DFT results

compound, symmetry, system, functional, formation energy [eV]
Ga2AlP2As, #44, "neutral vacant Ga site (next to 4 P), 30-atom simulation cell, with respect to the elemental phases", MACE-MPA-0 (machine-learned potential), 3.16
BaHfO2S, P4mm, "neutral Hf vacancy, 30-atom cell, from the pure elements", DFT (PBEsol), 14.19